{"compound": "Ge", "space_group": "P42/mnm", "system": "(101) surface, 9.7 Å film, hydrogen-capped", "method": "PET-MAD-S 1.6+D3(BJ) (machine-learned potential)", "γ (relative to bulk and molecular H₂) [J/m2]": 0.370}
{"compound": "CoVO4", "space_group": "C2/m", "system": "(001) surface, 5.9 Å film", "method": "PBEsol+U", "remark": "doubtful: it includes the strain energy of another functional's geometry", "γ_surf [J/m2]": 0.80}
{"compound": "FeNb₄Ta₃", "space_group": "P4/mmm, #123", "system": "neutral Ta vacancy (VTa) (14-fold site), 32-atom cell", "method": "r²SCAN", "remark": "doubtful", "total spin magnetic moment of the cell [μB]": 3.524}
{"compound": "In₆PAs₂Sb₃", "space_group": "P1, #1", "system": "substitutional Ga on the In site (GaIn) (site 5 of 6), 1 in 12", "method": "r²SCAN+rVV10", "substitution energy E_sub [eV]": -0.11}